Simulation summary

| formula | symmetry | case | method | result |
|---|---|---|---|---|
| Zr2V3Ir | No. 194 | - | PBEsol | average DOS within approximately ±0.4 eV of the Fermi level 1.050 states/eV per atom |
| Ti2FePt2CuAl2 | No. 115 | Li incorporated on the Cu sublattice, 1 in 4 | r2SCAN | substitution energy E_sub -0.40 eV |
| IrPt8 | I4/mmm | (110) surface, 11.7 Å film | r2SCAN | theoretical energy band gap 0.00 eV |
| Nb3C2 | No. 167 | neutral Nb vacancy, 40-atom cell, C-rich | PBEsol | E_form 3.90 eV |
| Zr3IrRhAuZn3 | No. 143 | Al incorporated on the Zn sublattice, 1 in 9 | LDA | average DOS within approximately ±0.4 eV of the Fermi level 0.597 states/eV per atom |
| IrPdGe | No. 129 | - | WC | average DOS within approximately ±0.2 eV of the Fermi level 0.656 states/eV per atom |
| Mg2ZnN2(100) | No. 12 | 4.6 Å film | r2SCAN+D3(BJ)-ATM | γ_surf 1.82 J/m2 |
| NaAuO2 | Cmcm | (100) surface, 3.6 Å film | HSE06 | electron affinity χ 2.37 eV |